compound; symmetry; case; method; remark; result
gallium antimonide (GaSb); -; P atom occupying a Sb lattice site, neutral, 1e20 defects/cm³; HSE06 (partly with r2SCAN force constants) + T-matrix and Boltzmann transport; the same calculation in r2SCAN missed its lab check; "lattice thermal conductivity at 300 K (free paths limited by boundaries to 20 nm) 4.05 W/(m K); lattice thermal conductivity at 300 K (free paths limited by boundaries to 100 nm) 8.78 W/(m K); lattice thermal conductivity at 300 K (free paths limited by boundaries to 1000 nm) 18.3 W/(m K)"
gaseous MoEtCl3⁺; -; rearranged, cation of: trichloro(ethyl)molybdenum; ωB97M-V//ωB97X-D3(BJ); -; ground-state spin multiplicity 2
amorphous HfO2 with 6.7 OH per nm²; -; "reaction C4H12NSi* + H2O → C4H13NOSi + H* at a full inhibitor layer of bis(dimethylamino)dimethylsilane (bound by SiMe2(NMe2)2 + H* → SiC4H12N* + C2H7N; 1.7 per nm²), 1.19 nm² cell, gas at 10 Pa"; transition-state theory on rev-vdW-DF2//r2SCAN+rVV10; "r2SCAN+rVV10 missed its lab check on layers' densities and losses; one patch of a glass that a learned potential made; the saddle covers only part of the step; with estimated vibrations"; "log10 of the net rate per site in s⁻¹, ignoring competing reactions (150 °C) -10.7; log10 of the net rate per site in s⁻¹, ignoring competing reactions (250 °C) -8.5; log10 of the net rate per site in s⁻¹, ignoring competing reactions (350 °C) -7.0; log10 of the net rate per site in s⁻¹, ignoring competing reactions (450 °C) -5.9"
CHC* → CH* + C* on the Si-terminated (011) surface of MnP-type RhSi (b < a < c); -; -; rev-vdW-DF2; not checked against measurements; reaction energy (each species adsorbed separately) 1.56 eV
amorphous Al2O3 with 7.2 OH per nm²; -; "surface O atom (bonded to Mo of the adsorbate; 2.0 Å above the adsorbate-free surface's top heavy atom) beside reacted MoF6 (split into F5MoO (with O from the slab, with no bond to the surface) and F (on Al)), coverage 0.90 per nm²"; r2SCAN ΔSCF on r2SCAN+rVV10 geometries; "its lab check passed, but had no case like this; one small patch, and a learned potential made the glass; the surface is metastable, as it has a lower form; includes a rearrangement of the slab; other products may be lower"; initial-state part of the O 1s shift (relative to the substrate's own line) 1.98 eV
single Cu adatom on a pseudomorphic Rh overlayer two atomic layers thick on Cu(111); -; -; r2SCAN+rVV10; "not checked against measurements; a lower route may have been missed; the adatom is partly embedded, or the surface buckles under it; probably depends on the cell's size; the slab's magnetism may be an artefact; the added element's arrangement is assumed"; hopping diffusion barrier in the easiest direction 0.272 eV
amorphous In-Zn oxide (In:Zn = 1:3); -; "O atom (bonded to 2 In and 2 Zn; 3.66 Å from the defect) at an O vacancy (charge 0; the missing O was bonded to 4 Zn; nearest metals Zn at 1.5 Å, Zn at 1.9 Å, Zn at 2.2 Å, Zn at 2.3 Å and Zn at 3.3 Å)"; HSE06 on r2SCAN geometries; "such values missed their lab check; a learned potential made the glass; includes a lasting rearrangement of the glass; the sign means little, as η is near 1"; quadrupole coupling C_Q of ¹⁷O 3.43 MHz
otherwise clean Si(001)-2×1, with one Ge atom just under the site; -; "reaction SiH2Cl* → SiH2* + Cl* (decomposition of an adsorbed fragment; the group's Cl moves to a surface Si atom that is three or more bonds from its site, and its Si atom bonds to a surface Si atom that is two bonds from its site) at the two atoms of one dimer (Si-SiH2Cl and Si-Cl), 2.36 nm² cell"; r2SCAN+rVV10; "not checked against measurements; a state with two lone dangling bonds may have a lower, spin-polarized form"; reaction energy -0.73 eV
[Cr(NH₃)₃(OH)(H₂O)₂]²⁺(aq); -; octahedral, quartet; B3LYP-D4/C-PCM with no outer waters; -; "O-H bond length of the most positive H 0.972 Å; zero-point energy 471.4 kJ/mol; coordination number of Cr 6"
gaseous Hf(Si(OH)3)I3; -; -; ωB97X-D3(BJ); -; dipole moment 3.55 D
F_O in amorphous In-Zn oxide (In:Zn = 5:1); -; at an O site originally bonded to Zn at 1.87 Å, Zn at 1.91 Å, In at 2.03 Å; DD-PBE0; "a learned potential made the glass; not checked against measurements; one site in one model"; "reaction energy of filling the O vacancy (negative if favourable) (from ½F2, charge 0 when empty and +1 when filled, Fermi level at the conduction band minimum) -4.46 eV; reaction energy of filling the O vacancy (negative if favourable) (from ½F2, charge +2 when empty and +1 when filled, Fermi level at the conduction band minimum) -4.65 eV"
potassium–chromium neutral-atom pair in isolation; -; lowest electronic state found, relative to the separate atoms; scalar-relativistic PBE0; not checked against measurements; "interaction energy (1.1 Å apart) 50.86 eV; interaction energy (1.2 Å apart) 34.51 eV; interaction energy (1.3 Å apart) 23.63 eV; interaction energy (1.4 Å apart) 16.34 eV; interaction energy (1.5 Å apart) 11.17 eV; interaction energy (1.6 Å apart) 7.723 eV"
amorphous form of InGaZnO₄; -; "O atom (bonded to 1 In, 1 Ga and 1 Zn; 3.55 Å from the defect) at an O vacancy holding one H (charge -1; as H on metal; the missing O was bonded to 1 In, 1 Ga and 2 Zn; nearest metals Zn at 1.9 Å, Zn at 2.1 Å, In at 2.7 Å, Ga at 2.7 Å and Zn at 3.1 Å)"; DFT-r2SCAN; "not checked against measurements; a learned potential made the glass; metals trap two of the electrons, and in HSE06 such forms are almost never as stable as charge +1; without the cell's charged background, about 0.2 eV higher per unit of positive charge; with the core hole its sign may differ"; "initial-state O 1s binding-energy shift (relative to its element's mean in the defect-free film) -0.83 eV; initial-state O 1s binding-energy shift (relative to the same atom without the defect) -0.14 eV"
the gas-phase dissociation NHtBu⁻ → tBu⁻ + NH; -; parent molecule: tert-butylaminyl radical; ωB97M-V//ωB97X-D3(BJ); not checked against measurements; dissociation energy at 0 K 4.17 eV
Sn silicate Sn-O scission by H₂O₂(aq) (cluster model Sn(OH)₃-OSi(OH)₃, no O-O scission); -; 3 further explicit waters, etchant at 1 mol/L, a path on which the metal first binds the new group; r2SCAN-D4/SMD//B3LYP-D4; "this method missed its lab check; includes the metal's uptake of water; the metal may hold too few waters; forms with a further bridge, which can be much lower, were left out"; "Gibbs energy of the reactant complex relative to the separated reactants (25 °C) -53.3 kJ/mol; Gibbs energy of the first transition state relative to the separated reactants (Sn-O forms, 25 °C) -24.1 kJ/mol; Gibbs energy of the first intermediate relative to the separated reactants (with the bond whole and a new group other than water on the metal, 25 °C) -41.1 kJ/mol; Gibbs energy of the second transition state relative to the separated reactants (2 H transfers, 25 °C) -26.0 kJ/mol; Gibbs energy of the second intermediate relative to the separated reactants (with the bond whole and a new group other than water on the metal, 25 °C) -29.1 kJ/mol; Gibbs energy of the third transition state relative to the separated reactants (Sn-O breaks, 25 °C) -6.3 kJ/mol"
a-SiCN:H (39 at.% H, Si₃₆N₂₂C₂₈H₅₄); -; reaction Si-H + CH3OH → Si-OCH3 + H2 of one molecule with one Si-H bond, at the bond with the lowest transition state found; r2SCAN+rVV10; "barely checked against measurements; the glass is a bond-switching model; probably about 0.2 eV too low, to judge by coupled cluster on molecules"; activation barrier (from the molecule's lowest state beside the bond) 1.47 eV
BN; F-43m; Cr on B's site, charge +1, 2 unpaired electrons, no free-carrier scattering, 1e20 defects/cm³; r2SCAN + T-matrix and Boltzmann transport; "this method missed its lab check on dopants that give free carriers; the defect's scattering is probably a little low; leaves out scattering by the defect's spin or reorientation"; "reduction of the lattice thermal conductivity at 300 K 56 %; added thermal resistivity at 300 K 1.6 m K/kW"
bare Cu(111) versus methylated amorphous SiO₂ (a model of SiOCH), with 2.8 Si-CH₃ and 1.4 OH per nm²; -; initial uptake of TaCl5 with no inhibitor, precursor at 10 Pa; transition-state theory on rev-vdW-DF2//r2SCAN+rVV10 (no better than guessing on published processes); "this method missed its lab check on sticking probabilities; first steps on ideal surfaces, not a film's selectivity; one patch of a glass that a learned potential made; the limits are for a further step that takes 1 s or no time; the slab may have a lower form; this approach missed its lab check on selectivity"; "lower limit of log10 of the uptake rate on Cu(111) over that on SiOCH (250 °C) -2.8; lower limit of log10 of the uptake rate on Cu(111) over that on SiOCH (400 °C) -4.8; lower limit of log10 of the uptake rate on Cu(111) over that on SiOCH (550 °C) -6.1; upper limit of log10 of the uptake rate on Cu(111) over that on SiOCH (250 °C) 2.3; upper limit of log10 of the uptake rate on Cu(111) over that on SiOCH (400 °C) 2.7; upper limit of log10 of the uptake rate on Cu(111) over that on SiOCH (550 °C) 2.8"
tantalum (Ta); Im-3m; self-supporting film (orientation (111), thickness 1.15 nm), 12 atomic layers, 300 K, current along [10-1]; PBEsol on rescaled r2SCAN geometries; "not checked against measurements; functionals differ widely on its moments"; "ballistic conductance per width (Fermi level shifted by -0.2 eV) 10.8 G₀/nm; ballistic conductance per width (Fermi level shifted by -0.1 eV) 9.04 G₀/nm; ballistic conductance per width (Fermi level shifted by +0.1 eV) 7.07 G₀/nm; ballistic conductance per width (Fermi level shifted by +0.2 eV) 7.28 G₀/nm"
(101) face of alpha-cristobalite SiO₂ carrying 4.9 hydroxyls per square nanometre as single silanols; -; adsorbed product of the step O-SiMe3* + MoO2Cl2 → O-MoO2Cl* + SiMe3Cl (earlier: SiMe3(NMe2) binds at O-H and loses NMe2 as HNMe2), coverage 0.61 per nm²; r2SCAN on r2SCAN+rVV10 geometries; the product may have lower forms; shift of the vacuum level by the adsorbate (relative to the adsorbate-free surface) 0.16 eV
ClF3 adsorbed on hydroxylated hexagonal La2O3(0001), with 10.0 OH per nm²; -; coverage 0.83 per nm², reacted: split into F2Cl (on La) and F (on La), 1 Cl-F bond opened; ωB97M-V//r2SCAN+rVV10; "not checked against measurements; one of several forms of this termination; the surface is metastable, as it has a lower form; other products may be lower"; reactive adsorption energy from the gas (negative if exothermic) -5.16 eV
the gas-phase dissociative ionization e⁻ + InH2(OiPr) → InH2 + OiPr⁺ (rearranged) + 2 e⁻; -; -; B2GP-PLYP-D3(BJ)//ωB97X-D3(BJ); not checked against measurements; thermochemical threshold energy at 0 K 9.07 eV
gas-phase reaction AlBr2I → AlBrI + Br; -; -; a collision-limit estimate on ωB97M-V//PBE0-D3(BJ) with Lindemann falloff; not checked against measurements; log10 of an upper bound on the rate constant in s⁻¹ (300 °C, in 100 Pa of N2) -22.5
Ti at the Cu/TaN coincidence phase boundary, (111) plane of Cu against the N-terminated (0001) plane of WC-type TaN; -; one solute atom per 0.66 nm², matched at 4:3 surface cells, rotated by 30°, TaN strained by -0.6% and -0.6%; RPBE; "not checked against measurements; an idealized interface, with no sites tried inside the TaN; the two sides sheared, so it depends on the coverage"; segregation energy from a substitutional site in bulk Cu (negative if bound) (most stable site) -3.06 eV